DFT results

1. GaN, Si dopant on a N site (Si_N), charge 0, spin 1/2, about C1 symmetry, nucleus: Ga with 3 N at 1.91 to 1.93 Å and 1 Si at 2.31 Å, 2.31 Å from the atom with the most spin: PBEsol on HSE06 geometries (remark: the isotropic part lacks core polarization) ⁶⁹Ga isotropic hyperfine coupling 188 MHz, anisotropic part (A∥ − a_iso)/2 of the ⁶⁹Ga hyperfine interaction 57.6 MHz
2. beta-Ga2O3, P dopant on an O site (P_O), charge 0, spin 1/2, on the O site with 3 Ga at a mean 1.91 Å, about Cs symmetry, nucleus: Ga with 5 O at 1.95 to 2.18 Å and 1 P at 2.27 Å, 2.27 Å from the atom with the most spin, mean of 2 alike: r²SCAN on HSE06 geometries (remark: this charge is never the stable one; the isotropic part lacks core polarization; in a test radical the isotropic part was over 25% off the all-electron value) ⁶⁹Ga isotropic hyperfine coupling 24.4 MHz, anisotropic part (A∥ − a_iso)/2 of the ⁶⁹Ga hyperfine interaction 5.30 MHz
3. monoclinic InGaZnO4 (P2/m), Zn-on-In antisite (Zn_In), Ga and Zn ordered in rows, charge 0, spin 1/2, on the In site with 6 O at a mean 2.19 Å, about C2h symmetry, nucleus: Ga with 5 O at 1.87 to 2.17 Å, 3.89 Å from the atom with the most spin, mean of 2 alike: PBEsol on HSE06 geometries (remark: the isotropic part lacks core polarization) ⁶⁹Ga isotropic hyperfine coupling -6.16 MHz, anisotropic part (A∥ − a_iso)/2 of the ⁶⁹Ga hyperfine interaction -0.09 MHz
4. zinc-blende GaAs (F-43m), vacancy of As, charge +2, spin 1/2, about C3v symmetry, nucleus: Ga with 3 As at 2.41 to 2.42 Å, with the most spin, mean of 3 alike: PBEsol on HSE06 geometries (remark: this charge is never the stable one; the isotropic part lacks core polarization) ⁶⁹Ga isotropic hyperfine coupling 80.5 MHz, anisotropic part (A∥ − a_iso)/2 of the ⁶⁹Ga hyperfine interaction 30.9 MHz
5. zinc-blende GaP (F-43m), vacancy of Ga next to a vacancy of P, charge -1, spin 1/2, about Cs symmetry, nucleus: Ga with 4 P at 2.36 to 2.38 Å, 3.75 Å from the atom with the most spin, mean of 2 alike: DD-PBE0 on HSE06 geometries (remark: this charge is never the stable one; the isotropic part lacks core polarization) ⁶⁹Ga isotropic hyperfine coupling 43.5 MHz, anisotropic part (A∥ − a_iso)/2 of the ⁶⁹Ga hyperfine interaction 2.69 MHz